{"formula": "CuGe12Si16P3", "sg": "P1", "case": "interstitial Ag", "xc": "r2SCAN", "relaxation volume of one Ag interstitial [Å3]": 21.3, "change in total magnetization of the cell upon insertion of one Ag atom [μ_B]": 0.00}
{"formula": "Zn2TeSe", "sg": "R3m", "case": "interstitial Ag", "xc": "r²SCAN+rVV10", "relaxation volume of one Ag interstitial [Å3]": 19.1}
{"formula": "CsSmSiS4", "sg": "P212121", "case": "interstitial Ag", "xc": "r²SCAN+rVV10", "remark": "4f moments left out", "relaxation volume of one Ag interstitial [Å3]": 9.5, "change in total magnetization of the cell upon insertion of one Ag atom [μ_B]": 0.00}
{"formula": "HfTaC2", "sg": "R-3m", "case": "interstitial Ag", "xc": "r2SCAN", "remark": "with one C atom pushed out of its site", "relaxation volume of one Ag interstitial [Å3]": 24.2}
{"formula": "MgCd2Se2S", "sg": "Cmc21", "case": "point defect Ag_{i}", "xc": "r²SCAN+rVV10", "relaxation volume of one Ag interstitial [Å3]": 17.2, "change in total magnetization of the cell upon insertion of one Ag atom [μ_B]": 0.00}
{"formula": "Ca2Hf7O16", "sg": "R-3", "case": "point defect Ag_{i}", "xc": "r2SCAN", "relaxation volume of one Ag interstitial [Å3]": 20.0, "change in total magnetization of the cell upon insertion of one Ag atom [μ_B]": 1}
{"formula": "HfZr2N4", "sg": "Cmcm", "case": "interstitial Ag", "xc": "r2SCAN", "relaxation volume of one Ag interstitial [Å3]": 16.2, "change in total magnetization of the cell upon insertion of one Ag atom [μ_B]": 0.00}
{"formula": "Cd3Zn2TeSe4", "sg": "Imm2", "case": "point defect Ag_{i}", "xc": "r2SCAN", "relaxation volume of one Ag interstitial [Å3]": 19.5, "change in total magnetization of the cell upon insertion of one Ag atom [μ_B]": 0.00}
{"formula": "Dy2FeN3", "sg": "Immm", "case": "point defect Ag_{i}", "xc": "r2SCAN", "remark": "4f moments left out", "relaxation volume of one Ag interstitial [Å3]": 20.7, "change in total magnetization of the cell upon insertion of one Ag atom [μ_B]": 0.00}
{"formula": "Hf2B3", "sg": "Cmcm", "case": "interstitial Ag", "xc": "r2SCAN", "remark": "with one B atom pushed out of its site", "relaxation volume of one Ag interstitial [Å3]": 27.0}